Simulation summary

r²SCAN run on (1 1 1)-oriented VNi12CuZn2 surface [I4/mmm] finished: r2SCAN molecular adsorption energy of N2 = -0.66 eV
r²SCAN run on (1 0 1)-oriented V3S4 surface [C2/m] finished: r2SCAN molecular adsorption energy of N2 = -0.38 eV
r²SCAN run on (1 1 2)-oriented Dy2Ru2Sn surface [Immm] finished: r2SCAN molecular adsorption energy of N2 = -0.92 eV
r²SCAN run on YIr3B [Pc], (100) surface finished: r2SCAN molecular adsorption energy of N2 = -0.85 eV
r²SCAN run on (0 0 1)-oriented LuCoSi surface [P4/nmm] finished: r2SCAN molecular adsorption energy of N2 = -0.80 eV
r²SCAN run on (0 0 1)-oriented Ti5AlGeSi8 surface [I41/a] finished: r2SCAN molecular adsorption energy of N2 = -0.42 eV